Simulation summary

According to LDA, wurtzite CdSe in P63mc (at 2 GPa) has a theoretical smallest direct gap of 0.526 eV. In the lab, CdSe (P63mc) at ambient pressure shows a band gap of 1.7 eV (300 K).
According to r2SCAN, alpha-B2Mo in P6/mmm has a lowest optical phonon frequency at Γ (imaginary shown as negative) of 285.4 cm⁻¹.